Computed values

crystal; space group; case; method; result
Li-Ag-Sn compound Li2AgSn; Fm-3m; -; r²SCAN; magnetic moment 0.00 μB/atom
Ca2MgP2; Pmmn; -; r²SCAN; computed band gap 1.41 eV
CsMnCrSe2; Cccm; -; r²SCAN; computed band gap 1.31 eV
chalcopyrite GaAlAs2; I-42d; -; r2SCANh; volume 22.7 Å³/atom
LiHo(CN2)2; Pnma; -; r2SCAN+rVV10; bulk modulus 49 GPa
nickel rhodium arsenide (NiRhAs); P4/nmm; -; GGA-PBE; bulk modulus 190 GPa
orthorhombic perovskite lanthanum scandate; -; -; r2SCANh; formation energy -3.87 eV/atom
Th-Ir-Au-Ga compound Th3Ir2AuGa3; P-62m; -; r²SCAN; magnetic moment 0.00 μB/atom
aluminum vanadium sulfide (AlV2S4); I41/amd; -; r²SCAN; "density 3.36 g/cm³; cohesive energy 4.82 eV/atom"
cesium copper arsenide (Cs2CuAs); Cmcm; -; HSE06; computed band gap 1.70 eV
lithium rhodium oxide (Li3RhO3); P1; -; r²SCAN; computed band gap 1.98 eV
Pd-Hg-Al compound Pd6HgAl; P4/mmm; -; r²SCAN; "density 11.70 g/cm³; energy above competing phases 55 meV/atom; cohesive energy 3.94 eV/atom; states at Fermi level 0.57 per eV per atom"
CsCuCl3; P21/c; -; r2SCAN+rVV10; magnetic moment 0.00 μB/atom
Cr-Fe-Al compound CrFeAl2; Fm-3m; double counting: fixed, kelvin: 600; PBEsol+DMFT at 600 K with a fixed double counting, paramagnetic; "paramagnet's gap by DMFT 0.0 eV; lasting local moment by DMFT 2.9 μB; instantaneous local moment by DMFT 3.23 μB"
thallium cadmium telluride (Tl2Cd2Te3); Imm2; -; r2SCAN+rVV10; magnetic moment 0.00 μB/atom
C14 Laves phase DyMg2; P63/mmc; -; GGA-PBE; "shear modulus 22 GPa; Young's modulus 56 GPa"